First-principles data

We ran PET-OMAD-S (machine-learned potential) on alpha-titanium (P63/mmc) and found that its lowest zone-centre optic mode frequency (negative when imaginary) is 134.2 cm-1.

When HfZrO4 (P-4m2) (+3% uniaxial strain along [110]) is calculated with DFT (PBEsol), the lowest zone-centre optic mode frequency (negative when imaginary) is 50.60 cm-1 and the mean high-frequency relative permittivity is 5.386.

When tetragonal lead(II) oxide is calculated with rVV10, the lowest zone-centre optic mode frequency (negative when imaginary) is 81.88 cm-1.

When lonsdaleite silicon (+1% biaxial strain parallel to (10-10)) is calculated with spline MEAM (force field), the lowest zone-centre optic mode frequency (negative when imaginary) is 166.1 cm-1.

We ran DFT-LDA on Bi2AuAgBa2 (P-6m2) and found that its lowest zone-centre optic mode frequency (negative when imaginary) is 16.07 cm-1.

When Co3PbC (Pm-3m) is calculated with SevenNet-0 (machine-learned potential), the lowest zone-centre optic mode frequency (negative when imaginary) is 62.09 cm-1.

When AlYN2 (P4/mmm) is calculated with rVV10, the lowest zone-centre optic mode frequency (negative when imaginary) is -315.5 cm-1.

We ran PET-OMat-S+D3(BJ) (machine-learned potential) on InGaS2 (P-6m2) and found that its lowest zone-centre optic mode frequency (negative when imaginary) is 21.91 cm-1.

We ran DFT (PBE) on L10 ZnPt (P4/mmm) (-2.4% biaxial strain parallel to (001)) and found that its lowest zone-centre optic mode frequency (negative when imaginary) is 141.8 cm-1.

We ran GFN1-xTB (tight binding) on ZrMoS4 (P-6m2) (-2.4% biaxial strain in the (0001) plane, other dimensions held) (remark: doubtful: it relaxed to a cell whose proportions differ from the given one's by over 8%) and found that its lowest zone-centre optic mode frequency (negative when imaginary) is 24.61 cm-1.

When Ca2LaTaN4 (I-4m2) is calculated with PET-OMat-S (machine-learned potential), the lowest zone-centre optic mode frequency (negative when imaginary) is -340.9 cm-1.

When VInSr2S6 (Pmm2) is calculated with PET-OMAD-S (machine-learned potential), the lowest zone-centre optic mode frequency (negative when imaginary) is 25.69 cm-1.

We ran SevenNet-l3i5 (machine-learned potential) on HfZrTi2N4 (Pmmm) and found that its lowest zone-centre optic mode frequency (negative when imaginary) is 125.4 cm-1.

We ran DFT (PBEsol) on a sheet of Sb2S3 (+1% biaxial strain in its plane) and found that its lowest zone-centre optic mode frequency (negative when imaginary) is 54.50 cm-1.

We ran DFT (r2SCAN) on GaAu2 (I4/mmm) and found that its lowest zone-centre optic mode frequency (negative when imaginary) is 77.70 cm-1.

When WN2 (P-6m2) (-1% uniaxial strain along [1-100]) is calculated with DFT (r2SCAN), the lowest zone-centre optic mode frequency (negative when imaginary) is 565.5 cm-1, the mean high-frequency relative permittivity is 13.21 and the directionally averaged long-wavelength refractive index is 3.634.

When SnO (Pmn21) is calculated with DFT-LDA, the lowest zone-centre optic mode frequency (negative when imaginary) is 99.59 cm-1.

When Ga3InSe2S2 (P3m1) (external pressure of 3 GPa) is calculated with PBE+D3(BJ), the lowest zone-centre optic mode frequency (negative when imaginary) is 29.57 cm-1.

We ran SevenNet-0 (machine-learned potential) on Ca2Sc2O5 (Ima2) and found that its lowest zone-centre optic mode frequency (negative when imaginary) is -88.62 cm-1.

We ran DFT (PBEsol) on GaZn2Zr (P4/mmm) and found that its lowest zone-centre optic mode frequency (negative when imaginary) is 122.1 cm-1.

We ran PET-OMat-S (machine-learned potential) on AuCu3-type In3Y and found that its lowest zone-centre optic mode frequency (negative when imaginary) is 87.47 cm-1.

We ran PET-OMat-S (machine-learned potential) on Ge3Hf3N8 (P-6) and found that its lowest zone-centre optic mode frequency (negative when imaginary) is -134.2 cm-1.

When ZnLiAl (P4mm) is calculated with DFT (PBEsol), the lowest zone-centre optic mode frequency (negative when imaginary) is 107.0 cm-1.

We ran DFT (PBE) on AgPd3 (I4/mmm) and found that its lowest zone-centre optic mode frequency (negative when imaginary) is 129.7 cm-1.

When a 2D sheet of germanium telluride (biaxially strained in plane by +1%) is calculated with PET-MAD-S 1.6 (machine-learned potential), the lowest zone-centre optic mode frequency (negative when imaginary) is 59.85 cm-1.

We ran MACE-MPA-0 (machine-learned potential) on NiCoIr2Si4 (Pm) and found that its lowest zone-centre optic mode frequency (negative when imaginary) is 90.94 cm-1.

When SrNaP (P-62m) (-0.5% biaxial strain parallel to (0001)) is calculated with DFT (PBE), the lowest zone-centre optic mode frequency (negative when imaginary) is 86.90 cm-1.

We ran SevenNet-l3i5+D3(BJ) (machine-learned potential) on Mg4Cd3S4Se3 (R3m) and found that its lowest zone-centre optic mode frequency (negative when imaginary) is 19.95 cm-1.

When Sn2SrAs2 (R-3m) is calculated with DFT (PBEsol), the lowest zone-centre optic mode frequency (negative when imaginary) is 64.37 cm-1.

When Cr3Si-type Nb3Si (external pressure of 8 GPa) is calculated with DFT (PBEsol), the lowest zone-centre optic mode frequency (negative when imaginary) is 39.20 cm-1.

We ran MACE-MPA-0 (machine-learned potential) on Cu4Ti3Al (Im-3m) and found that its lowest zone-centre optic mode frequency (negative when imaginary) is -64.73 cm-1.

We ran GFN1-xTB (tight binding) on PbSi4C3Ge2 (I-4m2) and found that its lowest zone-centre optic mode frequency (negative when imaginary) is 73.80 cm-1.